CoPuC2 (Amm2, No. 38) | rVV10 | net spin moment 1.22 μ_B/atom
Heusler SnCuRh2 (Fm-3m, No. 225), (110) surface, film 6.5 angstroms in thickness | HSE06 | computed bandgap energy 0.00 eV